DFT results

Task: estimate the DFT-r2SCAN result for Si at the Σ19 (116)[1-10] symmetric tilt grain boundary in bcc Mo (most stable interstitial site, one solute atom per 0.61 nm²) (remark: this method missed its lab check).
Answer: solute segregation energy, referenced to a substitutional site in bulk Mo (negative values favour segregation) -0.91 eV